According to r2SCAN, SrPd9Ga2 (I41/amd) has a mean Bader basin volume (Sr) of 18.1 Å³, a mean Bader basin volume (Pd) of 17.6 Å³ and a mean Bader basin volume (Ga) of 11.9 Å³.
At the r2SCAN+rVV10 level, C$_{11}$H$_9$Cl$_2$NO$_5$ (No. 2) shows a mean Bader basin volume (C) of 8.8 Å³, a mean Bader basin volume (H) of 3.9 Å³, a mean Bader basin volume (O) of 16.4 Å³, a mean Bader basin volume (N) of 13.0 Å³ and a mean Bader basin volume (Cl) of 27.9 Å³.
At the r2SCAN level, Ca$_4$Cu$_5$Ge$_3$ (calcium copper germanide) (No. 8) shows a mean Bader basin volume (Ca) of 13.6 Å³, a mean Bader basin volume (Cu) of 19.6 Å³ and a mean Bader basin volume (Ge) of 24.6 Å³.
At the r2SCAN level, the Sc-Ni-Bi compound Sc$_6$NiBi$_2$ (No. 189) shows a mean Bader basin volume (Sc) of 14.6 Å³, a mean Bader basin volume (Ni) of 35.3 Å³ and a mean Bader basin volume (Bi) of 41.6 Å³.
According to r2SCAN, Rh$_6$Zn$_5$Ge (rhodium zinc germanide) (No. 65) has a mean Bader basin volume (Rh) of 16.0 Å³, a mean Bader basin volume (Zn) of 10.4 Å³ and a mean Bader basin volume (Ge) of 11.8 Å³.
According to r2SCAN+U, perovskite ScVO$_3$ has a mean Bader basin volume (Sc) of 8.6 Å³, a mean Bader basin volume (V) of 7.7 Å³ and a mean Bader basin volume (O) of 11.8 Å³.
At the r2SCAN level, SrCoZnGe$_2$ (strontium cobalt zinc germanide) (No. 119) shows a mean Bader basin volume (Sr) of 18.0 Å³, a mean Bader basin volume (Co) of 15.8 Å³, a mean Bader basin volume (Zn) of 15.3 Å³ and a mean Bader basin volume (Ge) of 22.8 Å³.
At the r2SCAN level, the Ba-Sr compound Ba$_5$Sr$_6$ (No. 71) shows a mean Bader basin volume (Ba) of 59.3 Å³ and a mean Bader basin volume (Sr) of 66.2 Å³.
At the r2SCAN+rVV10 level, C$_{21}$H$_{14}$N$_2$OS (No. 2) shows a mean Bader basin volume (C) of 10.6 Å³, a mean Bader basin volume (H) of 6.6 Å³, a mean Bader basin volume (O) of 19.2 Å³, a mean Bader basin volume (N) of 12.9 Å³ and a mean Bader basin volume (S) of 26.0 Å³.
At the r2SCAN level, the La-Al compound La$_5$Al$_2$ (No. 72) shows a mean Bader basin volume (La) of 29.8 Å³ and a mean Bader basin volume (Al) of 35.5 Å³.
According to r2SCAN, the Pd-Zn-Al compound Pd$_5$Zn$_2$Al (No. 55) has a mean Bader basin volume (Pd) of 17.2 Å³, a mean Bader basin volume (Zn) of 11.1 Å³ and a mean Bader basin volume (Al) of 5.9 Å³.
According to r2SCAN, La$_2$AgBiS$_5$ (lanthanum silver bismuth sulfide) (No. 62) has a mean Bader basin volume (Ag) of 20.2 Å³, a mean Bader basin volume (La) of 21.0 Å³, a mean Bader basin volume (Bi) of 21.5 Å³ and a mean Bader basin volume (S) of 26.3 Å³.
According to r2SCAN+rVV10, Ba$_2$La$_3$S$_6$ (barium lanthanum sulfide) (No. 12) has a mean Bader basin volume (Ba) of 28.1 Å³, a mean Bader basin volume (La) of 21.9 Å³ and a mean Bader basin volume (S) of 35.2 Å³.
At the r2SCAN+rVV10 level, Ra$_3$ThSe$_7$ (radium thorium selenide) (No. 44) shows a mean Bader basin volume (Ra) of 31.4 Å³, a mean Bader basin volume (Th) of 21.4 Å³ and a mean Bader basin volume (Se) of 35.3 Å³.
According to r2SCAN, In$_2$SnMoO$_8$ (indium tin molybdenum oxide) (No. 65) has a mean Bader basin volume (In) of 11.3 Å³, a mean Bader basin volume (Sn) of 10.5 Å³, a mean Bader basin volume (Mo) of 8.5 Å³ and a mean Bader basin volume (O) of 13.3 Å³.
At the r2SCAN level, Gd6OsO12 (R-3) shows a mean Bader basin volume (Gd) of 14.6 Å³, a mean Bader basin volume (Os) of 10.5 Å³ and a mean Bader basin volume (O) of 14.1 Å³.
According to r2SCAN, the Mg-Au-Ga compound Mg$_3$Au$_2$Ga$_3$ (No. 63) has a mean Bader basin volume (Mg) of 6.8 Å³, a mean Bader basin volume (Au) of 31.1 Å³ and a mean Bader basin volume (Ga) of 22.4 Å³.
At the r2SCAN level, Al2 Ba2 Ge2 P1 (No. 12) shows a mean Bader basin volume (Ba) of 28.4 Å³, a mean Bader basin volume (Al) of 9.7 Å³, a mean Bader basin volume (Ge) of 39.4 Å³ and a mean Bader basin volume (P) of 33.1 Å³.
At the r2SCAN level, the Ba-Sr-Rh-Au compound Ba$_2$Sr$_6$RhAu (No. 225) shows a mean Bader basin volume (Ba) of 59.0 Å³, a mean Bader basin volume (Sr) of 34.2 Å³, a mean Bader basin volume (Rh) of 65.4 Å³ and a mean Bader basin volume (Au) of 61.4 Å³.
According to r2SCAN, the Y-In-Al compound YInAl$_2$ (No. 123) has a mean Bader basin volume (Y) of 16.1 Å³, a mean Bader basin volume (In) of 25.7 Å³ and a mean Bader basin volume (Al) of 20.8 Å³.
According to r2SCAN+U, As3 Fe2 Li3 O12 (No. 14) has a mean Bader basin volume (Li) of 3.2 Å³, a mean Bader basin volume (Fe) of 7.7 Å³, a mean Bader basin volume (As) of 7.7 Å³ and a mean Bader basin volume (O) of 15.6 Å³.
According to r2SCAN, the Ni-Rh-Pt compound NiRh$_6$Pt (No. 123) has a mean Bader basin volume (Ni) of 10.4 Å³, a mean Bader basin volume (Rh) of 13.9 Å³ and a mean Bader basin volume (Pt) of 15.7 Å³.
According to r2SCAN, CaCr$_2$S$_4$ (calcium chromium sulfide) (No. 74) has a mean Bader basin volume (Ca) of 12.5 Å³, a mean Bader basin volume (Cr) of 10.0 Å³ and a mean Bader basin volume (S) of 26.0 Å³.
According to r2SCAN, La$_8$Pd$_4$O$_{21}$ (lanthanum palladium oxide) (No. 185) has a mean Bader basin volume (La) of 18.0 Å³, a mean Bader basin volume (Pd) of 10.8 Å³ and a mean Bader basin volume (O) of 12.9 Å³.